DFT results

Compound  Case  Functional  Remark  Result
reaction Ru(CH3)Cp(CO)2* → Ru(CH3)(CO)2* + (Cp)* on Ru(0001)  -  harmonic transition-state theory on optB88-vdW//rev-vdW-DF2  the same calculation in rev-vdW-DF2 missed its lab check on barriers; a ligand is bound by another atom than usual; it probably has a faster way to split; DFT didn't follow the whole path  log10 of the backward rate constant in s⁻¹ (300 °C, per site at unit coverages) -2.0
dissociation step Mo(NH₂)(HI)I₃(ad) → Mo(NH₂)I₃(ad) + HI(ad) on β-Mo₂N(001) with mixed Mo/N termination  -  harmonic transition-state theory on rev-vdW-DF2  this method missed its lab check on barriers; the program warned about an electronic state; close to its periodic image, so may depend on the cell's size; only an estimate, as no saddle converged  log10 of the backward rate constant in s⁻¹ (300 °C, per site at unit coverages) 6.2
reaction H2* → 2 H* on Si-terminated IrSi(011) (axes b < a < c) precovered with 8.9 Cl per nm²  1.57 nm² of surface per periodic cell  harmonic transition-state theory on RPBE//rev-vdW-DF2  -  log10 of the backward rate constant in s⁻¹ (300 °C, per site at unit coverages) 5.0; log10 of the reaction probability per collision from the gas (300 °C, if the layer doesn't block it) -4.5
the reaction Mo((CH3)3CN)2(N(CH3)2)2* → Mo((CH3)3CN)2(CH3NCH2)(N(CH3)2)* + H* on Si-terminated Mo5Si3(110)  -  harmonic transition-state theory on RPBE//rev-vdW-DF2  -  log10 of the backward rate constant in s⁻¹ (300 °C, per site at unit coverages) 3.3; log10 of the reaction probability per collision from the gas (300 °C) -34.2
the reaction AlCpCl* → AlCl* + (Cp)* on Al-terminated NiAl(100)  -  harmonic transition-state theory on RPBE//rev-vdW-DF2  -  log10 of the backward rate constant in s⁻¹ (300 °C, per site at unit coverages) -6.7
Al(CH₃)Cl₂* dissociation into AlCl₂* and CH₃* on Co(0001)  -  harmonic transition-state theory on optB88-vdW//rev-vdW-DF2  the same calculation in rev-vdW-DF2 missed its lab check on barriers; the barrier may be far too high, as the path may not begin at the reactant's lowest pose; no saddle, as the path falls straight to the products  log10 of the backward rate constant in s⁻¹ (300 °C, per site at unit coverages) 10.1; log10 of the reaction probability per collision from the gas (300 °C) 0.0
H loss from AlH(CH₃)₂* to give Al(CH₃)₂* and H* on the Al-terminated (110) facet of Al₃Ti already carrying 15.0 F adatoms per nm²  1.4 nm² of surface per periodic cell  harmonic transition-state theory on RPBE//rev-vdW-DF2  the surface itself rearranges; the layer has a lower arrangement that the search missed; the saddle has no imaginary mode on a rigid slab; may include a further rebuilding of the surface  log10 of the backward rate constant in s⁻¹ (300 °C, per site at unit coverages) -3.2
the reaction Si3H8* → SiH3SiH2* + SiH3* on Ni/Si-terminated NiSi(010) (axes b < a < c)  -  harmonic transition-state theory on rev-vdW-DF2  this method missed its lab check on barriers; a pose with a barely broken bond is lower  log10 of the backward rate constant in s⁻¹ (300 °C, per site at unit coverages) -1.3